compound & space group & theory & result \\
\hline
K2 Np2 Se6 U1 & C2/m & r²SCAN+rVV10 shifted to the HSE06 gap & long-wavelength limit of the optical refractive index n∞ 2.40; high-frequency dielectric constant 5.78; index of refraction at 589 nm 2.36; birefringence in the long-wavelength limit 0.590; Δn(589 nm) 0.979; direct absorption onset at α = 1 μm⁻¹ 1.99 eV \\
K2Ni2Mo3O12 & P21/c & r²SCAN+U shifted to the HSE06 gap & long-wavelength limit of the optical refractive index n∞ 1.92; high-frequency dielectric constant 3.69; index of refraction at 589 nm 1.97; birefringence in the long-wavelength limit 0.027; Δn(589 nm) 0.030; Abbe number Vd 26 \\
H2 O5 Pa2 & Cmmm & r²SCAN shifted to the HSE06 gap & long-wavelength limit of the optical refractive index n∞ 1.97; high-frequency dielectric constant 3.88; index of refraction at 589 nm 2.02; birefringence in the long-wavelength limit 0.169; Δn(589 nm) 0.181; Abbe number Vd 30 \\
Ca1 Ge4 O9 & C2 & r²SCAN shifted to the HSE06 gap & long-wavelength limit of the optical refractive index n∞ 1.77; high-frequency dielectric constant 3.12; index of refraction at 589 nm 1.79; birefringence in the long-wavelength limit 0.021; Δn(589 nm) 0.022; Abbe number Vd 52 \\